DFT results

1. K₂ClBr (112̄0) surface (space group No. 166), 4.5 Å thin film: PBEsol electron affinity (EA) 1.54 eV
2. BiSbSeTe₂ (space group No. 160), 2D sheet, 1L: r2SCAN+rVV10 (remark: doubtful) electron affinity (EA) 4.37 eV
3. W₂MoS₆, neutral Mo-on-S antisite defect (Mo_S) (next to 2 Mo and 1 W) in a sheet, 27 atoms per supercell: PBE (remark: doubtful) electron affinity (EA) 4.82 eV
4. SnSSe (space group No. 12), 2D sheet, 2-layer stack: PBE+D3(BJ) electron affinity (EA) 5.26 eV
5. Mo₂S₃Se (space group No. 6), 2D sheet, 1L: r2SCAN+D3(BJ) (remark: doubtful) electron affinity (EA) 4.03 eV
6. RbBSe3 (space group P21/c), (001) surface, 11.9 Å film: r2SCAN electron affinity (EA) 3.04 eV
7. B₂NP (112̄0) surface (space group No. 160), 7.3 Å thin film: HSE06 electron affinity (EA) 4.44 eV
8. Ge3Si (space group C2/m), (100) surface, 6.5 Å film, hydrogen-capped: vdW-DF electron affinity (EA) 3.60 eV
9. 2H-tin disulfide, 2D sheet, 4-layer stack: LDA electron affinity (EA) 5.44 eV [expt.: SnS2 (P-3m1): electron affinity = 4.2 eV]
10. magnesium oxide, thin film exposing the (101̄0) face, around 12 Å in thickness: WC electron affinity (EA) 1.87 eV
11. zinc-blende AlAs (space group F-43m), (110) surface, 10.0 Å film: PBE+D3 electron affinity (EA) 4.46 eV [expt.: AlAs (F-43m): electron affinity = 3.5 eV (300 K)]
12. Hf2S2SeTe (space group Pm), sheet, 1 layer: LDA electron affinity (EA) 5.15 eV